{"formula": "O vacancy with added S near the amorphous HfO2/amorphous In2O3 interface", "case": "within non-crystalline In2O3, 0.6 Å from interface no. 1", "xc": "HISS", "remark": "one site in one model; one charge is only metastable; the glass itself may hold the carrier; includes a wider rearrangement of the stack; the same calculation in HSE06 missed its lab check", "thermodynamic transition level ε(+2/+1) relative to the valence band maximum of amorphous In2O3 [eV]": 3.41}